formula, space group, theory, avg. distance from Al to its 10 NNs [angstrom], avg. distance from Ga to its 10 NNs [angstrom]
ordered RuAl0.5Ga1.5, C2, hybrid DFT (HSE06), 2.654, 2.655